Calculations on Er replacing C in 4H-SiC (P6_3mc) (4H polytype, quasi-cubic (k) C site, charge +2, 1 unpaired electron, Er relaxed off the site, no free-carrier scattering, 1e20 defects/cm³) with r2SCAN + T-matrix and Boltzmann transport (remark: this method missed its lab check on dopants that give free carriers; the defect's scattering is probably a little low; leaves out scattering by the defect's spin or reorientation) yield a mean defect-induced phonon scattering rate at 2 THz of 150 ns⁻¹, a mean defect-induced phonon scattering rate at 3 THz of 110 ns⁻¹, a mean defect-induced phonon scattering rate at 4 THz of 330 ns⁻¹, a mean defect-induced phonon scattering rate at 6 THz of 110 ns⁻¹, a mean defect-induced phonon scattering rate at 8 THz of 250 ns⁻¹ and a mean defect-induced phonon scattering rate at 12 THz of 250 ns⁻¹.